DFT results

When Cs2AlAsS in C2/m is calculated with HSE06+D3, the calculated min. direct gap is 2.99 eV, the calculated fundamental gap including spin–orbit effects is 2.93 eV, the mass density is 4.19 g/cm3 and the formation energy with respect to competing phases is 12 meV per atom.
When the (11-29) facet of ZrRe2 in R-3m is calculated with DFT-r2SCAN, the E_surf is 3.02 J m-2.
When GaThSe3 in R-3 is calculated with G₀W₀@r2SCAN (with r2SCAN's spin-orbit coupling added), the calculated G0W0+SOC direct band gap is 2.13 eV and the lowest direct bandgap relative to the fundamental bandgap (one-shot GW with spin-orbit interaction) is 0.09 eV.
We ran DFT-HSE06 on TlGaCl6 in P2_12_12 and found that its calculated min. direct gap is 2.18 eV and its calculated fundamental gap including spin–orbit effects is 2.10 eV.
When RbLiO in Cmce is calculated with r2SCAN+rVV10, the modulus of rigidity is 24 GPa and the elastic modulus is 60 GPa.
When MgNiAl2 in P4/mmm is calculated with DFT-r2SCAN, the mass density is 3.76 g/cm3, the formation energy with respect to competing phases is 112 meV per atom, the cohesive energy of the solid is 3.68 eV per atom and the DOS at the Fermi level is 0.36 per eV per atom.
We ran DFT-r2SCAN on V11S21 in R-3 (remark: the magnetic order is undecided) and found that its largest local moment is 1.82 Bohr magnetons, its magnetization is 0.22 T, its unsigned degree of spin polarisation at EF is 100 % and its energy of the lowest non-ferromagnetic order relative to the ferromagnetic state is -1 meV per magnetic atom.
When ScNi5 in F-43m is calculated with DFT-r2SCAN, the heat of formation is -0.23 eV per atom.
When Mn2SnO6 in Pbcn is calculated with DFT-r2SCAN, the calculated energy band gap is 1.73 eV.
When SrIn14TcO24 in P-1 is calculated with DFT-r2SCAN, the modulus of rigidity is 62 GPa and the elastic modulus is 164 GPa.
As measured, GeTe (R3m) has a formation enthalpy of -0.16912 eV/atom (298 K). When germanium(II) telluride in P-31c is calculated with optB86b-vdW, the heat of formation is -0.07 eV per atom.
We ran DFT-HSE06 on MoFeSi in Cmcm and found that its calculated energy band gap is 0.00 eV.
We ran DFT-r2SCAN on Ba5Ru8O24(O2)2 in C2/m and found that its largest local moment is 1.38 Bohr magnetons, its magnetization is 0.04 T and its energy of the lowest non-ferromagnetic order relative to the ferromagnetic state is -240 meV per magnetic atom.
We ran r2SCAN+D4 on AlTiTe3Cl in P-3m1 and found that its average volume per atom is 29.9 Å^3/atom.
When Ir4Sb5Te3 in R3 is calculated with DFT-r2SCAN, the modulus of rigidity is 65 GPa and the elastic modulus is 168 GPa.
When the (10-10) facet of NaTlF4 in P6_3mc is calculated with r2SCAN+rVV10, the ionisation potential from a semi-local functional is 9.47 eV and the electron affinity χ from a semilocal functional is 6.28 eV.
We ran DFT-r2SCAN on Bi4UNb10TcO36 in P-1 and found that its heat of formation is -2.56 eV per atom.
We ran DFT-r2SCAN on Fe3InN in Pm-3m and found that its average volume per atom is 12.1 Å^3/atom.
When CaRh2Sn in Fm-3m (elements: metals) is calculated with DFT-r2SCAN, the lowest antisite pair formation energy is 0.87 eV.
We ran DFT-PBEsol on Ni2ZnGaGe2 in R3m and found that its heat of formation is -0.26 eV per atom.
When ordered Sn0.2Ge0.4Si0.4 in C2 is calculated with the study of doping limits (r2SCAN+rVV10, against HSE06's band edges), the EC − EF at the n-type doping limit is -0.46 eV and the VBM-referenced Fermi energy at the hole-doping limit is -1.37 eV.
We ran DFT-r2SCAN on Fe3Ga2Te2 in R-3m (spin polarization neglected) and found that its mass density is 7.70 g/cm3, its cohesive energy of the solid is 3.20 eV per atom and its DOS at the Fermi level is 0.897 per eV per atom.
When Li15CuNi4(PO4)8 in P1 is calculated with r2SCAN+U, the modulus of rigidity is 33 GPa and the elastic modulus is 85 GPa.
We ran DFT-r2SCAN on Pd15Se2 in P4mm (remark: the magnetic order is undecided) and found that its largest local moment is 0.45 Bohr magnetons, its magnetization is 0.15 T, its unsigned degree of spin polarisation at EF is 41 % and its energy of the lowest non-ferromagnetic order relative to the ferromagnetic state is 0.0 meV per magnetic atom.
We ran DFT-r2SCAN on GdMg11Si12O36 in Pmm2 and found that its net spin moment is 0.00 μB per atom.
When LiMgNi2Al3 in I4mm is calculated with DFT-r2SCAN, the mass density is 3.84 g/cm3, the cohesive energy of the solid is 3.73 eV per atom and the DOS at the Fermi level is 0.299 per eV per atom.
When Zr2TaCN2 in I4/mmm is calculated with DFT-r2SCAN, the average volume per atom is 11.8 Å^3/atom.
We ran r2SCAN+rVV10 on the (001) facet of KCoGa6 in P4/mmm and found that its E_surf is 0.71 J m-2.
We ran derived from HSE06, and from the study of doping limits (r2SCAN, against HSE06's band edges) on LiP3H2 in P2_1/c and found that its energy difference between the n-type and p-type doping limits is 1.40 eV.
When Rb3LuH6 in P21/c is calculated with DFT-HSE06, the net spin moment is 0.00 μB per atom.
We ran DFT-r2SCAN on kappa-phase Hf9Re4B and found that its net spin moment is 0.00 μB per atom.
When CsLi2I3 in Cmcm is calculated with DFT-r2SCAN, the bulk modulus K is 13 GPa.